| Crystal | Space group | System | Theory | Result |
|---|---|---|---|---|
| indium aluminum arsenide (InAl₂As₃) | Pmn2₁, #31 | (100) surface, 8.2 Å thick layer | HSE06 | mean distance to the nearest neighbour 2.468 Å; distance between the film's outermost nuclei 6.950 Å; shortest distance between two atoms 2.426 Å |
| titanium tungsten nitride (Ti₂W₂N₃) | I4/mmm, #139 | P at the N position (P_N) (next to 4 Ti and 2 W), 1-in-15 replacement | HISS | density of states within about 0.4 eV of the Fermi level 0.260 states/eV per atom |